First-principles data

Calculations on a surface N atom (bonded to 3 Si, and to Hf of the adsorbate; 0.2 Å above the adsorbate-free surface's top heavy atom) beside reacted Hf(NMe2)4 (split into C6H17HfN3 (on N and Si), H (on N) and C2H6N (on Si)) on adsorbate-free β-Si3N4(10-10) (surface coverage 0.76 nm⁻²) with PBEsol ΔSCF on r2SCAN+rVV10 geometries (remark: its lab check passed, but had no case like this; other products may be lower) yield a binding energy E_b of the nitrogen 1s level with respect to the vacuum level of the surface without adsorbates (calibrated to one measured line) of 404.60 eV and an E_B(N 1s) − E_B(substrate N 1s) of 0.94 eV.

With RPBE, we obtain for an ordered alloy with Te on 1 of 8 As sites in GaAs (F-43m) (neutral Ga8As7Te cell of symmetry F-43m, in tension along [111], other stresses relaxed) a σ_true at 1% tensile strain of 0.48 GPa, a σ_true at 2.5% tensile strain of 1.64 GPa, a σ_true at 5% tensile strain of 3.50 GPa, a σ_true at 7.5% tensile strain of 5.17 GPa, a σ_true at 10% tensile strain of 6.52 GPa and a σ_true at 12.5% tensile strain of 7.41 GPa.

With rev-vdW-DF2, we obtain for the surface reaction SiH3Cl_ad → SiH2Cl_ad + H_ad on Si-terminated MoSi2(112) (tetragonal phase) in the presence of 16.9 coadsorbed F per nm² (cell cross-section 1.24 nm^2) (remark: not checked against measurements; the surface itself rearranges; the layer rearranges into a higher form than its reference, and a lower one may exist; the layer has a lower arrangement that the search missed; may include a further rebuilding of the surface) a Δ_rE for separately adsorbed species of 1.03 eV.

Calculations on the arsenic-fluorine pair (As_Si–F_C) in 4H-silicon carbide (No. 186) (4H polytype, charge +1, spin 1/2, on the hexagonal site of Si and the quasi-cubic site of C, about C1 symmetry, nucleus: Si with 3 C at 1.86 to 1.88 Å, with the most spin) with PBEsol on HSE06 geometries (remark: the isotropic part lacks core polarization) yield a ²⁹Si isotropic hyperfine coupling constant of -305 MHz and a ²⁹Si anisotropic hyperfine parameter b (with A∥ = a + 2b) of -48.5 MHz.

With PBEsol ΔSCF on r2SCAN geometries, we obtain for the lanthanum-silicon pair (La_Hf–Si_Hf) in hafnon (hafnium silicate) (charge -1, atom: O with 2 Si at 1.66 to 1.77 Å and 1 La at 2.50 Å, 1.8 Å from the defect) (remark: such values missed their lab check) an O 1s binding energy shift with respect to the pristine bulk of 0.33 eV.

With r2SCAN+rVV10, we obtain for a Si atom (bonded to 2 H and 2 N, and to Si of the surface) of intact adsorbed SiH2(NEt2)2 on bare (100)-oriented silicon surface with asymmetric dimers in a primitive (2×2) pattern (surface coverage 0.42 nm⁻²) (remark: partly dissociated, with a bond stretched by over 18%; at best metastable, as a reacted form is lower) a minimum Si–H bond length of 1.48 Å, a longest Si–H bond length of 1.50 Å, a minimum Si–N bond length of 2.08 Å, a longest Si–N bond length of 2.15 Å, a silicon–silicon bond length to the surface of 2.38 Å and a height h above the top non-H atom of the adsorbate-free slab of 1.6 Å.

Calculations on a T-phase (P42/nmc) ZrO2 (112) film with 8 layers of metal ions and vacuum on both sides (planes indexed using lattice constants 3.6, 3.6, 5.2 Å, after adsorption of 1 H2O on each face of the 37 Å² cell) with PBEsol on r2SCAN+rVV10 geometries (remark: the same calculation in r2SCAN+rVV10 missed its lab check; the bare film is only metastable; it may have no barrier to the lower form; only metastable) yield an E_ads per H2O on the clean slab (negative if exothermic) of -2.147 eV.

Calculations on GaAlAs2 (space group P-4m2) with 12.5% of the Ga atoms replaced by Be (1.4×10²¹ cm⁻³) (periodically doped ordered alloy, neutral impurities, r2SCAN cell parameters from before doping, excluding SOC) with r2SCAN (remark: not checked against measurements) yield a hole Fermi energy measured down from the top of the valence band of 0.278 eV and a height of the conduction-band minimum (CBM) above the Fermi energy of 1.802 eV.

With LC-ωPBE-D3(BJ)/SMD//B3LYP-D4, we obtain for the aqueous-phase hydrolysis of the In-O linkage by water in the In(OH)F(H2O)-OIn(OH)2(H2O) cluster representing In2O3 (hydrolysis in pure H₂O, 3 explicit waters in addition to the reactants) (remark: this method missed its lab check; the change with temperature is unreliable; the metal has fewer neighbors than in many solids, so may react far more easily than its film; the metal may hold too few waters; ωB97M-V's barriers on metals are below measured ones; forms with a further bridge, which can be much lower, were left out) a log10 of the pseudo-first-order Eyring rate constant per bond in s⁻¹ at 80 °C in pure water of 7.7 and a log10 of the pseudo-first-order Eyring rate constant per bond in s⁻¹ at 160 °C in pure water of 8.5.

Calculations on the reaction RuCl2(CO)3* + H* → RuCl(CO)3* + HCl* on Ru/Si-terminated CsCl-type RuSi(110) precovered with 10.3 H per nm² (0.97 nm² cell) with optB88-vdW//rev-vdW-DF2 (remark: the same calculation in rev-vdW-DF2 missed its lab check on clean surfaces' barriers; an adsorbed state may be short-lived) yield an activation barrier from reactants adsorbed at infinite separation of 1.22 eV.

With r2SCAN, we obtain for P on Al's site in InAl3As4 (P-43m) (an ordered alloy) a P–As nearest-neighbour bond length for charge -1 of 2.36 Å, an off-center displacement of P (charge state -1) of 1.20 Å, a P–As nearest-neighbour bond length for charge -2 of 2.36 Å and an off-center displacement of P (charge state -2) of 1.06 Å.

Calculations on an iron-on-yttrium substitution in cubic yttrium oxide (Y site surrounded by 6 O atoms averaging 2.28 Å away, m_tot(q = +2) = 3 μB, m_tot(q = +1) = 4 μB) with HISS (remark: the host also self-traps holes; such barriers missed their lab check, and real ones can be far lower) yield a ΔE_b for hole capture, q = +1 (classical, from potential energy curves along the configuration coordinate) of 0.02 eV and a Marcus barrier for hole capture in charge state +1 of 0.04 eV.